Computed values

NaBiO2 [R-3m] / DFT-LDA / electron effective mass: 0.34 m₀